DFT results

With HSE12, we obtain for Pd3PtP2Te6 (P-3m1, no. 164) a theoretical band gap of 0.00 eV.